{"formula": "Mo((CH3)3CN)2Cl2* -> Mo(CH3C(CH2)(CH3)N)((CH3)3CN)Cl2* + H* on Mo(110) with 14.3×10¹⁴ Al cm⁻² preadsorbed", "case": "1.75 nm² cell", "xc": "r²SCAN+rVV10//rev-vdW-DF2", "remark": "the same calculation in rev-vdW-DF2 missed its lab check on clean surfaces' barriers; an adsorbed state may be short-lived; it may split as it lands", "activation barrier relative to the adsorbed reactant [eV]": 0.95}
{"formula": "the reaction cyclo[CH(SiCl)CHCHCHCH]* → (Cp)* + SiCl* on Mo/Si-terminated tetragonal MoSi2(110)", "xc": "RPBE//rev-vdW-DF2", "activation barrier relative to the adsorbed reactant [eV]": 0.69}
{"formula": "surface reaction AlH2(CH3)* → AlH2* + CH3* on θ-phase CuAl2(101) (Al/Cu termination)", "xc": "RPBE//rev-vdW-DF2", "activation barrier relative to the adsorbed reactant [eV]": 0.73, "Ea,app (from the gas-phase reactant) [eV]": -0.42}
{"formula": "reaction Ir(CH2CHCHCH2)(Cp)* → Ir(CH2CHCHCH2)* + (Cp)* on Ir(211) precovered with 1.6 (Cp) per nm²", "case": "1.82 nm² cell", "xc": "r²SCAN+rVV10//rev-vdW-DF2", "remark": "the same calculation in rev-vdW-DF2 missed its lab check on clean surfaces' barriers; the barrier may be too high, as the path starts above the reactants' lowest state; DFT didn't follow the whole path", "activation barrier relative to the adsorbed reactant [eV]": 1.57, "Ea,app (from the gas-phase reactant) [eV]": -2.74}
{"formula": "the reaction Rh(C2H4)2(acac)* → Rh(CH3C(O)CHC(CH2)O)(C2H4)2* + H* on Rh(111) precovered with 11.4 Al per nm²", "case": "1.57 nm² cell, acac: acetylacetonate", "xc": "rev-vdW-DF2", "remark": "this method missed its lab check on clean surfaces' barriers; the surface itself rearranges; it may split as it lands; the layer has a lower arrangement that the search missed; the barrier may be far too high, as the path may not begin at the reactant's lowest pose; the search may have missed a lower arrangement of the layer", "activation barrier relative to the adsorbed reactant [eV]": 2.06}
{"formula": "reaction Ru(C2H5)Cp(CO)2* → Ru(C2H5)Cp(CO)* + CO* on Ru(10-15) precovered with 8.9 CO per nm²", "case": "1.69 nm² cell", "xc": "optB88-vdW//rev-vdW-DF2", "remark": "the same calculation in rev-vdW-DF2 missed its lab check on clean surfaces' barriers", "activation barrier relative to the adsorbed reactant [eV]": 0.66}
{"formula": "the reaction CH3CHOH* → CH2CHOH* + H* on Pt(111)", "xc": "rev-vdW-DF2", "remark": "this method missed its lab check", "activation barrier relative to the adsorbed reactant [eV]": 0.73}
{"formula": "RhF6* dissociation to RhF5* and F* on the Al/Rh-terminated RhAl(110) surface at a preadsorbed C2H5 coverage of 4.0 nm⁻²", "case": "1.01 nm² cell", "xc": "rev-vdW-DF2", "remark": "this method missed its lab check on clean surfaces' barriers; the layer rearranges into a higher form than its reference, and a lower one may exist; an adsorbed state may be short-lived; it may split as it lands", "activation barrier relative to the adsorbed reactant [eV]": 0.00}